Simulation summary

At the DFT (PBEsol) level, hexagonal GeIrTi (P-6m2, No. 187) (uniaxially strained by -0.75% along [0001]) shows a D(E) averaged from about 0.2 eV below to about 0.2 eV above EF of 0.630 states/eV per atom, an average Fermi velocity of 4.464 10⁵ m/s, an energy difference ΔE with respect to the unstrained lattice of 0.841 meV per atom and a uniaxial stress (tension positive) of -2.719 GPa. At the r2SCAN meta-GGA level, cubic Ni₄PtZr (F-43m, No. 216) (under an applied pressure of 5 GPa) shows a D(E) averaged from about 0.2 eV below to about 0.2 eV above EF of 0.917 states/eV per atom. At the r2SCAN meta-GGA level, tetragonal AlBaCuSi₂ (I-4m2, No. 119) shows a D(E) averaged from about 0.2 eV below to about 0.2 eV above EF of 0.208 states/eV per atom, a bare in-plane plasma frequency ωp,ab of 3.577 eV, a c-axis Drude plasma frequency of 2.686 eV, an orientation-averaged ρλ product of 30.70 10⁻¹⁶ Ω m², a ρ0λ within the basal plane of 27.05 10⁻¹⁶ Ω m² and a ρ × λ parallel to the c axis of 42.05 10⁻¹⁶ Ω m². According to DFT (PBEsol), orthorhombic P₂TaV (Imm2, No. 44) has a D(E) averaged from about 0.2 eV below to about 0.2 eV above EF of 0.221 states/eV per atom, an average Fermi velocity of 2.618 10⁵ m/s, a Hill-averaged shear modulus GH of 120.7 GPa, an isotropic Young's modulus in the Voigt–Reuss–Hill (VRH) scheme of 302.5 GPa, a Poisson's ratio (Hill) of 0.253 and a vL (polycrystal) of 6.522 km/s. According to PBEsol+SOC, cubic Ir₂Si (Fm-3m, No. 225) has a D(E) averaged from about 0.2 eV below to about 0.2 eV above EF of 0.805 states/eV per atom. According to HSE06 hybrid DFT, orthorhombic B₄HfTa (Immm, No. 71) has a D(E) averaged from about 0.2 eV below to about 0.2 eV above EF of 0.197 states/eV per atom. According to HSE12s, orthorhombic IrRh₂ (Immm, No. 71) has a D(E) averaged from about 0.2 eV below to about 0.2 eV above EF of 0.765 states/eV per atom and an average Fermi velocity of 6.029 10⁵ m/s. At the r2SCAN meta-GGA level, tetragonal LiMg₂Ni (P4/mmm, No. 123) shows a D(E) averaged from about 0.2 eV below to about 0.2 eV above EF of 0.558 states/eV per atom, an orientationally averaged unscreened plasma frequency of 5.791 eV, a bare in-plane plasma frequency ωp,ab of 6.170 eV, a c-axis Drude plasma frequency of 4.946 eV, an orientation-averaged ρλ product of 9.653 10⁻¹⁶ Ω m² and a ρ0λ within the basal plane of 9.321 10⁻¹⁶ Ω m². At the HSEsol level, trigonal HfMoS₃Te (P3m1, No. 156) (+1.6% (0001) biaxial strain) shows a D(E) averaged from about 0.2 eV below to about 0.2 eV above EF of 0.241 states/eV per atom. According to r2SCAN meta-GGA, orthorhombic CaGe (Cmcm, No. 63) has a D(E) averaged from about 0.2 eV below to about 0.2 eV above EF of 0.371 states/eV per atom and an average Fermi velocity of 4.200 10⁵ m/s. According to r²SCAN+rVV10, MnAu2Ga (Fm-3m) has a D(E) averaged from about 0.2 eV below to about 0.2 eV above EF of 0.361 states/eV per atom, an average Fermi velocity of 9.370 10⁵ m/s, a spin polarization near EF of -22.85 % and a maximum spin magnetic moment on a single atom of 4.205 μ_B. According to HSE06 hybrid DFT, tetragonal AlIn₂Y₃ (P4/mmm, No. 123) has a D(E) averaged from about 0.2 eV below to about 0.2 eV above EF of 0.452 states/eV per atom. At the HSE06 hybrid DFT level, tetragonal AlGaNiPd (P4mm, No. 99) shows a D(E) averaged from about 0.2 eV below to about 0.2 eV above EF of 0.274 states/eV per atom, an average Fermi velocity of 10.00 10⁵ m/s, a Hill-averaged shear modulus GH of 55.57 GPa, an isotropic Young's modulus in the Voigt–Reuss–Hill (VRH) scheme of 149.9 GPa, a C11 of 209.2 GPa and a C12 of 139.8 GPa. According to LAK, orthorhombic MoNb₃Ru₂ (Cmmm, No. 65) (-0.75% (001) biaxial strain) has a D(E) averaged from about 0.2 eV below to about 0.2 eV above EF of 0.624 states/eV per atom. At the r2SCAN meta-GGA level, ScCoC2 (P4/nmm) shows a D(E) averaged from about 0.2 eV below to about 0.2 eV above EF of 0.136 states/eV per atom. At the DFT (PBEsol) level, hexagonal Al₃Pt₂Y (P6/mmm, No. 191) shows a D(E) averaged from about 0.2 eV below to about 0.2 eV above EF of 0.410 states/eV per atom, a Hill-averaged shear modulus GH of 75.98 GPa, an isotropic Young's modulus in the Voigt–Reuss–Hill (VRH) scheme of 193.2 GPa, a C11 of 219.4 GPa, a C12 of 84.87 GPa and a C13 of 91.11 GPa. According to SCAN+rVV10, Ag2SiSn (P4/mmm) (on the lattice of Ag2GaSn) has a D(E) averaged from about 0.2 eV below to about 0.2 eV above EF of 0.333 states/eV per atom. At the AM05 level, rhombohedral CoLa₂Si (R3m, No. 160) shows a D(E) averaged from about 0.2 eV below to about 0.2 eV above EF of 1.050 states/eV per atom and an average Fermi velocity of 2.187 10⁵ m/s. At the DFT (PBEsol) level, monoclinic molybdenum diphosphide (C2/m, No. 12) (+1.5% (001) biaxial strain) shows a D(E) averaged from about 0.2 eV below to about 0.2 eV above EF of 0.257 states/eV per atom, an energy difference ΔE with respect to the unstrained lattice of 7.398 meV per atom and a mean in-plane stress (negative in compression) of 5.267 GPa. At the OFR2 level, tetragonal AgFeO₄ (I-4, No. 82) (in the RuAgO₄ lattice) shows a D(E) averaged from about 0.2 eV below to about 0.2 eV above EF of 0.587 states/eV per atom, a spin polarization near EF of 85.65 % and a maximum spin magnetic moment on a single atom of 0.789 μ_B. At the rev-vdW-DF2 level, tetragonal Al₂GaSiSr (I4mm, No. 107) shows a D(E) averaged from about 0.2 eV below to about 0.2 eV above EF of 0.436 states/eV per atom. At the DFT (PBEsol) level, orthorhombic Ca₂CuIrN₂ (Pmmm, No. 47) shows a D(E) averaged from about 0.2 eV below to about 0.2 eV above EF of 0.339 states/eV per atom, a Hill-averaged shear modulus GH of 57.06 GPa, an isotropic Young's modulus in the Voigt–Reuss–Hill (VRH) scheme of 147.1 GPa, a Poisson's ratio (Hill) of 0.289, a vL (polycrystal) of 5.452 km/s and a vt (polycrystal) of 2.971 km/s. At the DFT (PBEsol) level, tetragonal MoNbPd (P4/nmm, No. 129) (-2% (001) biaxial strain) shows a D(E) averaged from about 0.2 eV below to about 0.2 eV above EF of 0.656 states/eV per atom, an energy difference ΔE with respect to the unstrained lattice of 12.71 meV per atom and a mean in-plane stress (negative in compression) of -6.330 GPa. According to r2SCAN meta-GGA, Fe2SiGe (P4/mmm) has a D(E) averaged from about 0.2 eV below to about 0.2 eV above EF of 0.145 states/eV per atom, a Hill-averaged shear modulus GH of 87.39 GPa, an isotropic Young's modulus in the Voigt–Reuss–Hill (VRH) scheme of 233.6 GPa, a C11 of 348.4 GPa, a C12 of 229.3 GPa and a C13 of 135.6 GPa. According to DFT (PBEsol), hexagonal AlAsC₂Nb₄ (P-6m2, No. 187) has a D(E) averaged from about 0.2 eV below to about 0.2 eV above EF of 0.378 states/eV per atom, a Hill-averaged shear modulus GH of 123.1 GPa, an isotropic Young's modulus in the Voigt–Reuss–Hill (VRH) scheme of 305.4 GPa, a C11 of 335.2 GPa, a C12 of 95.64 GPa and a C13 of 149.9 GPa. According to PBEsol+SOC, trigonal Au₂Ge₂TiY (P3m1, No. 156) has a D(E) averaged from about 0.2 eV below to about 0.2 eV above EF of 0.600 states/eV per atom, a maximum spin magnetic moment on a single atom of 0.681 μ_B and a magnitude of the largest atomic orbital magnetic moment of 0.006 μ_B. At the DFT (PBEsol) level, tetragonal Pd₃Pt₂ (I4/mmm, No. 139) (+1.5% (110) biaxial strain) shows a D(E) averaged from about 0.2 eV below to about 0.2 eV above EF of 1.915 states/eV per atom, an energy difference ΔE with respect to the unstrained lattice of 3.755 meV per atom and a mean in-plane stress (negative in compression) of 2.580 GPa. According to AM05, hexagonal Au₃Cu₂In (P-6m2, No. 187) (remark: doubtful) has a D(E) averaged from about 0.2 eV below to about 0.2 eV above EF of 0.256 states/eV per atom. According to r2SCAN meta-GGA, rhombohedral As₂Y₃ (R-3m, No. 166) has a D(E) averaged from about 0.2 eV below to about 0.2 eV above EF of 0.769 states/eV per atom. According to r2SCAN meta-GGA, hexagonal Mo₃N₄W (P-6m2, No. 187) (uniaxially strained by +1.6% along [11-20]) has a D(E) averaged from about 0.2 eV below to about 0.2 eV above EF of 0.518 states/eV per atom, an energy difference ΔE with respect to the unstrained lattice of 4.262 meV per atom and a uniaxial stress (tension positive) of 8.221 GPa. At the DFT (PBEsol) level, trigonal CGe₃Pb₄ (P3m1, No. 156) shows a D(E) averaged from about 0.2 eV below to about 0.2 eV above EF of 0.349 states/eV per atom. According to r2SCAN meta-GGA, η-AuSn₄ (Ccce, No. 68) (+1.6% (001) biaxial strain) has a D(E) averaged from about 0.2 eV below to about 0.2 eV above EF of 0.437 states/eV per atom, an energy difference ΔE with respect to the unstrained lattice of 3.912 meV per atom and a mean in-plane stress (negative in compression) of 1.353 GPa.